Computed values

At the GGA-PBEsol level, Mg2ZnO3 [#9] shows a computed lowest direct bandgap of 2.355 eV.
At the r2SCAN meta-GGA level, Cd3MgSTe3 [R3m] (remark: without LO-TO splitting) shows a highest optical phonon frequency at Γ of 283 cm⁻¹.
According to BEEF-vdW, VNbCN [#129] has a formation enthalpy of -0.7 eV/atom.
At the GGA-PBEsol level, CsInSe2 [#119] shows a ΘD (elastic) of 183.2 K.
According to TASK, PdTeSe4 [#12] has a N(E) within ~0.2 eV of EF of 0.204 states/eV per atom.
At the HSE06 hybrid DFT level, ScRhCuAu [#47] shows a N(E) within ~0.2 eV of EF of 0.115 states/eV per atom.
At the GGA-PBEsol level, HfTaN [#31] (on the lattice of HfZrN) shows a computed band-gap energy of 0.0 eV.
According to GGA-PBEsol, Ba4SeTe3 [#47] has a static dielectric constant κ of 14.
At the GGA-PBEsol level, InAlGaAs2Sb [Cm] shows a formation enthalpy of -0.2 eV/atom.
According to HSE06 hybrid DFT, V2Mn [#139] (-1.5% biaxial strain in the (110) plane) (remark: without LO-TO splitting) has a highest optical phonon frequency at Γ of 408 cm⁻¹.
At the WC level, Zr2FeZn [#123] shows a computed band-gap energy of 0.0 eV.
According to GGA-PBEsol, Co2Si [#225] (+2% biaxial strain in the (001) plane) has a computed band-gap energy of 0.0 eV. Experimentally, unstrained Co2Si (Pnma) has a band gap of 0 eV (metallic, no gap).
According to GGA-PBEsol, Ni2AlSi [#225] (on the lattice of Ru2AlSi) has a N(E) within ~0.2 eV of EF of 0.354 states/eV per atom, a mean carrier speed at the Fermi energy of 7.053 10⁵ m/s and a max. atomic spin moment ms of 0.000 μ_B.
According to PET-OMat-S (machine-learned potential), FePdPt2 [P4/mmm] (-1.5% uniaxial strain along [110]) has a strain energy Es of 2.491 meV atom⁻¹ and a uniaxial stress (+ tensile, − compressive) of -3.756 GPa.
According to DFT-LDA, Rb4KH5 [R-3m] has a wavenumber of the lowest-lying optical phonon at the Brillouin zone centre (negative if imaginary) of 32.04 cm⁻¹.
At the r2SCAN meta-GGA level, K2TiTeO6 [#225] shows a formation enthalpy of -2.1 eV/atom.
According to HSE06 hybrid DFT, Na2LiInCl6 [#146] has a computed band-gap energy of 5.4 eV.
According to DFT-LDA, MgInGaHfO6 [#146] has an electron effective mass m* of 0.34 m_e.
At the GGA-PBEsol level, LuZr3In2 [#164] (on the lattice of HfZr3In2) shows a mean distance to the closest neighbouring atom of 2.919 Å and a mean bond length between the Lu site and its 14 nearest neighbours of 3.219 Å.
At the HSEsol level, Mn7Pd [#229] (remark: without LO-TO splitting) shows a highest optical phonon frequency at Γ of 250 cm⁻¹.
At the GGA-PBEsol level, HfTaGe [#46] shows a N(E) within ~0.2 eV of EF of 0.510 states/eV per atom, an arithmetic mean of the Voigt and Reuss shear moduli of 110.6 GPa, a Young's modulus (Voigt–Reuss–Hill average) of 274.4 GPa, a polarization-averaged intraband plasma energy of 3.957 eV, a ρ × λ (directional average) of 14.53 10⁻¹⁶ Ω m² and a Voigt-Reuss-Hill Poisson ratio ν_VRH of 0.241.
At the DFT-LDA level, NaAgAl2S2Te2 [#5] shows an electron effective mass m* of 0.21 m_e.
According to r2SCAN meta-GGA, Mg3Ti4Al [#123] has a formation enthalpy of 0.1 eV/atom.
According to PET-OMAD-S (machine-learned potential), NaCaTeI [#160] (remark: without LO-TO splitting) has a highest optical phonon frequency at Γ of 195 cm⁻¹.
According to r2SCAN+rVV10, LaCo2Ga5 [Immm] has an average volume per atom of 17 A^3/atom.
According to r2SCAN+D3(BJ), NaAg2InCl6 [R3] has an electron effective mass m* of 0.42 m_e.
At the PET-OMAD-S (machine-learned potential) level, B2NP [#31] shows a ΘD (elastic) of 1204 K.
According to HSE06 hybrid DFT, Li2SrGeSe2S2 [Fmm2] has an average volume per atom of 23 A^3/atom.
At the r2SCAN+rVV10 level, HfVS2Te2 [#187] shows an average volume per atom of 24 A^3/atom.
At the HSE06 hybrid DFT level, BaVN2 [#129] (remark: without LO-TO splitting) shows a highest optical phonon frequency at Γ of 783 cm⁻¹.
According to r2SCAN meta-GGA, CsRbCd2P2 [P4mm] (-1.6% biaxial strain in the (001) plane) has a computed lowest direct bandgap of 1.021 eV.
According to r2SCAN meta-GGA, Mg2La2Sb2N [#139] has an a-axis length of 4.579 Å, a lattice constant c of 16.13 Å, a D_calc of 5.733 g cm⁻³ and a mean distance to the closest neighbouring atom of 2.575 Å.